Computed values

formula & symmetry & case & functional & remark & surface energy [J/m²] \\
\hline
Bi1 Cs1 Sn1 (110) & Cmc2_1 & - & DFT-r2SCAN & - & 0.13 \\
As38 B38 Be1 Te1 (01-11) & P3 & - & DFT-r2SCAN & may be polar & 1.72 \\
MgCdZn2As4 & P21 & (010) surface & DFT-r2SCAN & - & 0.59 \\
Ta2VIr3Ge3 & Imm2 & (051) surface & DFT-r2SCAN & may be polar & 2.35 \\